First-principles data

According to r2SCAN + T-matrix and Boltzmann transport, hydrogen at the oxygen position (HO) in ZnInGaO₄ (IGZO) [No. 160] (ordered crystal model, O site in a 1 Ga/3 Zn coordination shell, defect charge q = +1, N_def = 1×10^20 cm^-3, phonon-electron scattering omitted) (remark: this method missed its lab check on dopants that give free carriers; the defect's scattering is probably a little low; the real, disordered material conducts heat much less well) has an average rate of phonon scattering by defects at 0.5 THz from bond-stiffness changes alone of 0.012 ns⁻¹, an average rate of phonon scattering by defects at 1 THz from bond-stiffness changes alone of 0.20 ns⁻¹, an average rate of phonon scattering by defects at 1.5 THz from bond-stiffness changes alone of 1.4 ns⁻¹, an average rate of phonon scattering by defects at 2 THz from bond-stiffness changes alone of 15 ns⁻¹, an average rate of phonon scattering by defects at 3 THz from bond-stiffness changes alone of 68 ns⁻¹ and an average rate of phonon scattering by defects at 4 THz from bond-stiffness changes alone of 56 ns⁻¹. At the PBEsol (partly with r2SCAN force constants) + T-matrix and Boltzmann transport level, phosphorus at the oxygen position (PO) in β-gallium sesquioxide [No. 12] (three-coordinate oxygen site (two Ga_tet neighbors), defect charge +1, P relaxed off-center, electron–phonon scattering not included, 1 × 10²⁰ defects per cm³) (remark: the same calculation in r2SCAN missed its lab check on dopants that give free carriers; the defect's scattering is probably a little low; the longest shear waves are probably too slow) shows an average rate of phonon scattering by defects at 1 THz from bond-stiffness changes alone of 0.41 ns⁻¹. At the PBEsol (partly with r2SCAN force constants) + T-matrix and Boltzmann transport level, tin at the aluminum position (SnAl) in alpha-aluminum(III) oxide (q = +1, defect density 1×10²⁰ cm⁻³, without phonon-carrier scattering) (remark: the same calculation in r2SCAN missed its lab check on dopants that give free carriers; the defect's scattering is probably a little low) shows an average rate of phonon scattering by defects at 2 THz from bond-stiffness changes alone of 0.12 ns⁻¹, an average rate of phonon scattering by defects at 3 THz from bond-stiffness changes alone of 0.66 ns⁻¹, an average rate of phonon scattering by defects at 4 THz from bond-stiffness changes alone of 2.4 ns⁻¹, an average rate of phonon scattering by defects at 6 THz from bond-stiffness changes alone of 19 ns⁻¹, an average rate of phonon scattering by defects at 8 THz from bond-stiffness changes alone of 57 ns⁻¹ and an average rate of phonon scattering by defects at 12 THz from bond-stiffness changes alone of 93 ns⁻¹. At the r2SCAN + T-matrix and Boltzmann transport level, hafnium at the tin position (HfSn) in cassiterite (tin(IV) oxide) (neutral charge state, defect density 1×10²⁰ cm⁻³) (remark: this method missed its lab check) shows an average rate of phonon scattering by defects at 1.5 THz from bond-stiffness changes alone of 0.11 ns⁻¹, an average rate of phonon scattering by defects at 2 THz from bond-stiffness changes alone of 0.53 ns⁻¹, an average rate of phonon scattering by defects at 3 THz from bond-stiffness changes alone of 34 ns⁻¹, an average rate of phonon scattering by defects at 4 THz from bond-stiffness changes alone of 18 ns⁻¹, an average rate of phonon scattering by defects at 6 THz from bond-stiffness changes alone of 7.3 ns⁻¹ and an average rate of phonon scattering by defects at 8 THz from bond-stiffness changes alone of 22 ns⁻¹. According to PBEsol (partly with r2SCAN force constants) + T-matrix and Boltzmann transport, vanadium at the gallium position in cubic gallium monoarsenide (neutral defect with 2 unpaired electrons, concentration 1 × 10²⁰ cm⁻³) (remark: the same calculation in r2SCAN missed its lab check; leaves out scattering by the defect's spin or reorientation; from a small supercell, whose images affect the defect strongly) has an average rate of phonon scattering by defects at 0.5 THz from bond-stiffness changes alone of 0.034 ns⁻¹, an average rate of phonon scattering by defects at 1 THz from bond-stiffness changes alone of 0.76 ns⁻¹, an average rate of phonon scattering by defects at 1.5 THz from bond-stiffness changes alone of 7.2 ns⁻¹, an average rate of phonon scattering by defects at 2 THz from bond-stiffness changes alone of 30 ns⁻¹, an average rate of phonon scattering by defects at 3 THz from bond-stiffness changes alone of 27 ns⁻¹ and an average rate of phonon scattering by defects at 4 THz from bond-stiffness changes alone of 2.4 ns⁻¹. According to PBEsol (partly with r2SCAN force constants) + T-matrix and Boltzmann transport, aluminum at the carbon position (AlC) in 3C-carborundum [No. 216] (1 × 10²⁰ defects per cm³ in the +3 charge state, 2 unpaired spins each, aluminum displaced to an interstitial-like position next to its vacated site, excluding scattering by free carriers) (remark: the same calculation in r2SCAN missed its lab check on dopants that give free carriers; the defect's scattering is probably a little low; leaves out scattering by the defect's spin or reorientation; from a small supercell, whose images affect the defect strongly) has an average rate of phonon scattering by defects at 2 THz from bond-stiffness changes alone of 1.4 ns⁻¹, an average rate of phonon scattering by defects at 3 THz from bond-stiffness changes alone of 11 ns⁻¹, an average rate of phonon scattering by defects at 4 THz from bond-stiffness changes alone of 82 ns⁻¹, an average rate of phonon scattering by defects at 6 THz from bond-stiffness changes alone of 260 ns⁻¹, an average rate of phonon scattering by defects at 8 THz from bond-stiffness changes alone of 180 ns⁻¹ and an average rate of phonon scattering by defects at 12 THz from bond-stiffness changes alone of 180 ns⁻¹. At the HSE06 (partly with r2SCAN force constants) + T-matrix and Boltzmann transport level, O on As's site in cubic BAs [F-43m] (charge +1, O relaxed off the site, no free-carrier scattering, 1e20 defects/cm³) (remark: the same calculation in r2SCAN missed its lab check on dopants that give free carriers; from a small supercell, whose images affect the defect strongly) shows an average rate of phonon scattering by defects at 1.5 THz from bond-stiffness changes alone of 1.3 ns⁻¹, an average rate of phonon scattering by defects at 2 THz from bond-stiffness changes alone of 5.3 ns⁻¹, an average rate of phonon scattering by defects at 3 THz from bond-stiffness changes alone of 140 ns⁻¹, an average rate of phonon scattering by defects at 4 THz from bond-stiffness changes alone of 120 ns⁻¹, an average rate of phonon scattering by defects at 6 THz from bond-stiffness changes alone of 85 ns⁻¹ and an average rate of phonon scattering by defects at 8 THz from bond-stiffness changes alone of 88 ns⁻¹. According to r2SCAN + T-matrix and Boltzmann transport, Cl on O's site in bixbyite In2O3 [Ia-3] (charge +1, no free-carrier scattering, 1e20 defects/cm³) (remark: this method missed its lab check on dopants that give free carriers; the defect's scattering is probably a little low) has an average rate of phonon scattering by defects at 0.5 THz from bond-stiffness changes alone of 0.018 ns⁻¹, an average rate of phonon scattering by defects at 1 THz from bond-stiffness changes alone of 0.30 ns⁻¹, an average rate of phonon scattering by defects at 1.5 THz from bond-stiffness changes alone of 1.9 ns⁻¹, an average rate of phonon scattering by defects at 2 THz from bond-stiffness changes alone of 11 ns⁻¹, an average rate of phonon scattering by defects at 3 THz from bond-stiffness changes alone of 47 ns⁻¹ and an average rate of phonon scattering by defects at 4 THz from bond-stiffness changes alone of 42 ns⁻¹. At the PBEsol (partly with r2SCAN force constants) + T-matrix and Boltzmann transport level, an iron interstitial (Feᵢ) in zinc-blende aluminium arsenide (neutral defect with 2 unpaired electrons, concentration 1 × 10²⁰ cm⁻³) (remark: the same calculation in r2SCAN missed its lab check; leaves out scattering by the defect's spin or reorientation) shows an average rate of phonon scattering by defects at 0.5 THz from bond-stiffness changes alone of 0.016 ns⁻¹, an average rate of phonon scattering by defects at 1 THz from bond-stiffness changes alone of 0.30 ns⁻¹, an average rate of phonon scattering by defects at 1.5 THz from bond-stiffness changes alone of 2.0 ns⁻¹, an average rate of phonon scattering by defects at 2 THz from bond-stiffness changes alone of 11 ns⁻¹, an average rate of phonon scattering by defects at 3 THz from bond-stiffness changes alone of 30 ns⁻¹ and an average rate of phonon scattering by defects at 4 THz from bond-stiffness changes alone of 38 ns⁻¹. According to PBEsol (partly with r2SCAN force constants) + T-matrix and Boltzmann transport, a fluorine interstitial (Fᵢ) in bromellite (beryllium monoxide) (q = -1, defect density 1×10²⁰ cm⁻³, without phonon-carrier scattering) (remark: the same calculation in r2SCAN missed its lab check on dopants that give free carriers; the defect's scattering is probably a little low) has an average rate of phonon scattering by defects at 3 THz from bond-stiffness changes alone of 2.1 ns⁻¹, an average rate of phonon scattering by defects at 4 THz from bond-stiffness changes alone of 7.6 ns⁻¹, an average rate of phonon scattering by defects at 6 THz from bond-stiffness changes alone of 52 ns⁻¹, an average rate of phonon scattering by defects at 8 THz from bond-stiffness changes alone of 170 ns⁻¹, an average rate of phonon scattering by defects at 12 THz from bond-stiffness changes alone of 190 ns⁻¹ and an average rate of phonon scattering by defects at 16 THz from bond-stiffness changes alone of 190 ns⁻¹. At the PBEsol (partly with r2SCAN force constants) + T-matrix and Boltzmann transport level, a boron interstitial (Bᵢ) in diamond (carbon) (uncharged, spin moment 1 μ_B per defect, 1e20 defects per cm³) (remark: the same calculation in r2SCAN missed its lab check; leaves out scattering by the defect's spin or reorientation; from a small supercell, whose images affect the defect strongly) shows an average rate of phonon scattering by defects at 4 THz from bond-stiffness changes alone of 0.84 ns⁻¹, an average rate of phonon scattering by defects at 6 THz from bond-stiffness changes alone of 7.1 ns⁻¹, an average rate of phonon scattering by defects at 8 THz from bond-stiffness changes alone of 94 ns⁻¹, an average rate of phonon scattering by defects at 12 THz from bond-stiffness changes alone of 110 ns⁻¹, an average rate of phonon scattering by defects at 16 THz from bond-stiffness changes alone of 150 ns⁻¹ and an average rate of phonon scattering by defects at 24 THz from bond-stiffness changes alone of 120 ns⁻¹. According to HSE06 (partly with r2SCAN force constants) + T-matrix and Boltzmann transport, mercury at the gallium position (HgGa) in wurtzite gallium mononitride [No. 186] (q = -1, defect density 1×10²⁰ cm⁻³, without phonon-carrier scattering) (remark: the same calculation in r2SCAN missed its lab check on dopants that give free carriers; the defect's scattering is probably a little low; from a small supercell, whose images affect the defect strongly) has an average rate of phonon scattering by defects at 1 THz from bond-stiffness changes alone of 0.050 ns⁻¹, an average rate of phonon scattering by defects at 1.5 THz from bond-stiffness changes alone of 0.28 ns⁻¹, an average rate of phonon scattering by defects at 2 THz from bond-stiffness changes alone of 1.1 ns⁻¹, an average rate of phonon scattering by defects at 3 THz from bond-stiffness changes alone of 32 ns⁻¹, an average rate of phonon scattering by defects at 4 THz from bond-stiffness changes alone of 82 ns⁻¹ and an average rate of phonon scattering by defects at 6 THz from bond-stiffness changes alone of 46 ns⁻¹. At the PBEsol (partly with r2SCAN force constants) + T-matrix and Boltzmann transport level, carbon at the gallium position (CGa) in cubic gallium monophosphide (charge state -1, off-center C, free-carrier scattering neglected, defect concentration 1×10²⁰ cm⁻³) (remark: the same calculation in r2SCAN missed its lab check on dopants that give free carriers; the defect's scattering is probably a little low; from a small supercell, whose images affect the defect strongly) shows an average rate of phonon scattering by defects at 0.5 THz from bond-stiffness changes alone of 0.024 ns⁻¹, an average rate of phonon scattering by defects at 1 THz from bond-stiffness changes alone of 0.51 ns⁻¹, an average rate of phonon scattering by defects at 1.5 THz from bond-stiffness changes alone of 4.7 ns⁻¹, an average rate of phonon scattering by defects at 2 THz from bond-stiffness changes alone of 41 ns⁻¹ and an average rate of phonon scattering by defects at 3 THz from bond-stiffness changes alone of 69 ns⁻¹. At the PBEsol (partly with r2SCAN force constants) + T-matrix and Boltzmann transport level, interstitial K in diamond cubic Si [Fd-3m] (charge +1, no free-carrier scattering, 1e20 defects/cm³) (remark: the same calculation in r2SCAN missed its lab check on dopants that give free carriers) shows an average rate of phonon scattering by defects at 1 THz from bond-stiffness changes alone of 0.060 ns⁻¹, an average rate of phonon scattering by defects at 1.5 THz from bond-stiffness changes alone of 0.32 ns⁻¹, an average rate of phonon scattering by defects at 2 THz from bond-stiffness changes alone of 1.1 ns⁻¹, an average rate of phonon scattering by defects at 3 THz from bond-stiffness changes alone of 23 ns⁻¹, an average rate of phonon scattering by defects at 4 THz from bond-stiffness changes alone of 85 ns⁻¹ and an average rate of phonon scattering by defects at 6 THz from bond-stiffness changes alone of 190 ns⁻¹. According to HSE06 (partly with r2SCAN force constants) + T-matrix and Boltzmann transport, strontium at the magnesium position (SrMg) in MgO (magnesium monoxide) [No. 225] (neutral charge state, defect density 1×10²⁰ cm⁻³) (remark: the same calculation in r2SCAN missed its lab check) has an average rate of phonon scattering by defects at 2 THz from bond-stiffness changes alone of 0.25 ns⁻¹, an average rate of phonon scattering by defects at 3 THz from bond-stiffness changes alone of 1.3 ns⁻¹, an average rate of phonon scattering by defects at 4 THz from bond-stiffness changes alone of 4.7 ns⁻¹, an average rate of phonon scattering by defects at 6 THz from bond-stiffness changes alone of 37 ns⁻¹, an average rate of phonon scattering by defects at 8 THz from bond-stiffness changes alone of 110 ns⁻¹ and an average rate of phonon scattering by defects at 12 THz from bond-stiffness changes alone of 180 ns⁻¹. At the r2SCAN + T-matrix and Boltzmann transport level, a lithium interstitial (Liᵢ) in wurtzite aluminium nitride [No. 186] (q = +1, defect density 1×10²⁰ cm⁻³, without phonon-carrier scattering) (remark: this method missed its lab check on dopants that give free carriers; the defect's scattering is probably a little low) shows an average rate of phonon scattering by defects at 2 THz from bond-stiffness changes alone of 0.092 ns⁻¹, an average rate of phonon scattering by defects at 3 THz from bond-stiffness changes alone of 0.49 ns⁻¹, an average rate of phonon scattering by defects at 4 THz from bond-stiffness changes alone of 1.6 ns⁻¹, an average rate of phonon scattering by defects at 6 THz from bond-stiffness changes alone of 9.9 ns⁻¹, an average rate of phonon scattering by defects at 8 THz from bond-stiffness changes alone of 61 ns⁻¹ and an average rate of phonon scattering by defects at 12 THz from bond-stiffness changes alone of 61 ns⁻¹.